Simulation summary

PBEsol predicts that TiSiO4 [Ima2] has a D_calc of 1.730 g/cm³, an average distance from each atom to its closest neighbor of 1.681 Å, a unit-cell edge length a of 5.460 Å, a lattice constant b of 9.637 Å, a lattice constant c of 10.21 Å and a ⟨d⟩ from the Ti site to its 4 NNs of 1.797 Å.
PBEsol gives CrNbS4 [Cmmm, No. 65] (spins alternating (001) planes) a D_calc of 4.165 g/cm³ and an average distance from each atom to its closest neighbor of 2.322 Å.
LDA predicts that NaBr2F [P4/mmm] has a D_calc of 3.838 g/cm³, an average distance from each atom to its closest neighbor of 2.391 Å, a unit-cell edge length a of 3.486 Å, a lattice constant c of 7.182 Å and a ⟨d⟩ from the Na site to its 4 NNs of 2.465 Å.
rev-vdW-DF2 gives Al3B5Sb8 [Imm2, No. 44] a D_calc of 4.683 g/cm³, an average distance from each atom to its closest neighbor of 2.310 Å, a unit-cell edge length a of 3.994 Å, a lattice constant b of 28.96 Å, a lattice constant c of 6.798 Å and a Sb-site bond distance averaged over the first neighbor shell of 2.305 Å.
PBE predicts that RuGe [Pm-3m, No. 221] has a D_calc of 10.30 g/cm³, an average distance from each atom to its closest neighbor of 2.630 Å, a unit-cell edge length a of 3.036 Å and a ⟨d⟩ from the Ge site to its 8 NNs of 2.630 Å.
PBE predicts that AuLiGa2 [Fm-3m, No. 225] has a D_calc of 8.616 g/cm³, an average distance from each atom to its closest neighbor of 2.780 Å, a unit-cell edge length a of 6.421 Å and a ⟨d⟩ from the Li site to its 8 NNs of 2.780 Å.
PBEsol predicts that Cd4SSeTe2 [P3m1, No. 156] has a D_calc of 5.658 g/cm³, an average distance from each atom to its closest neighbor of 2.652 Å, a unit-cell edge length a of 4.390 Å, a lattice constant c of 14.35 Å and a ⟨d⟩ from the Cd site to its 4 NNs of 2.693 Å.
PBEsol predicts that SnHg3S3Te [Pmm2] has a D_calc of 8.563 g/cm³, an average distance from each atom to its closest neighbor of 2.740 Å, a unit-cell edge length a of 4.026 Å, a lattice constant b of 5.595 Å, a lattice constant c of 8.130 Å and a ⟨d⟩ from the Sn site to its 6 NNs of 2.838 Å.
PBEsol predicts that MgHgSeTe [P3m1, No. 156] has a D_calc of 5.796 g/cm³, an average distance from each atom to its closest neighbor of 2.650 Å, a unit-cell edge length a of 4.448 Å, a lattice constant c of 7.215 Å and a ⟨d⟩ from the Mg site to its 4 NNs of 2.709 Å.
PBE predicts that HfPtSi [F-43m, No. 216] (+2% biaxial strain in the (110) plane) has a D_calc of 11.52 g/cm³, an average distance from each atom to its closest neighbor of 2.634 Å, a shortest Hf–neighbor distance in the first coordination shell of 2.650 Å, a maximum distance from Hf to its first-shell neighbors of 2.671 Å and a strain along the (110) plane normal of -1.731 %.
r2SCAN predicts that ZrNbC2 [R-3m, No. 166] has a D_calc of 7.137 g/cm³, an average distance from each atom to its closest neighbor of 2.285 Å, a unit-cell edge length a of 3.248 Å, a lattice constant c of 31.81 Å and a ⟨d⟩ from the Zr site to its 6 NNs of 2.330 Å.
PBE+D3(BJ) predicts that CdHgH3F [Amm2] has a D_calc of 6.571 g/cm³, an average distance from each atom to its closest neighbor of 1.781 Å, a unit-cell edge length a of 3.724 Å, a lattice constant b of 6.421 Å, a lattice constant c of 7.081 Å and a ⟨d⟩ from the Cd site to its 6 NNs of 2.243 Å.